Simulation summary

| Compound | Space group | System | Method | Remark | Result |
|---|---|---|---|---|---|
| gallium nitride GaN | - | (B_Ga + N_i) complex, charge 0, Cs symmetry, local vibrational mode: the 5th highest of 10 | r2SCAN | may lie within the host's longitudinal optical band | harmonic ¹⁴N → ¹⁵N isotope shift for the defect N atom -1.3 cm⁻¹; change in harmonic wavenumber when the defect's boron-11 atom is replaced by boron-10 5.9 cm⁻¹ |
| 4H-SiC | P63mc | Mg on Si's site next to Sc on Si's site, 4H polytype, charge -1, Cs symmetry, local vibrational mode: the 2nd highest of 3, mostly of atoms other than the defect's Mg, in a phonon gap | r2SCAN | its lab check passed, but had no case like this; the ground state's spin is unsure | change in harmonic vibrational wavenumber when magnesium-26 replaces magnesium-24 in the defect center -0.7 cm⁻¹ |
| bixbyite Y2O3 | - | (N_O + Si_Y) complex, charge +1, C1 symmetry, local vibrational mode: the 4th highest of 5 | r2SCAN | its lab check passed, but had no case like this | harmonic vibrational frequency shift on substituting ³⁰Si for the defect's ²⁸Si -3.0 cm⁻¹; harmonic ¹⁴N → ¹⁵N isotope shift for the defect N atom -9.9 cm⁻¹; change in harmonic vibrational frequency on ¹⁸O labelling of one ¹⁶O lying 1.69 Å from the Si of the defect -15.2 cm⁻¹ |
| molybdenite (MoS2) | P63/mmc | (C_S + Cl_S) complex, 2H polytype, at the measured lattice, charge +1, C3v symmetry, local vibrational mode: the 2nd highest of 2, 2-fold degenerate | r2SCAN | - | ¹²C→¹³C isotope shift of the harmonic frequency for the defect's C atom -22.6 cm⁻¹ |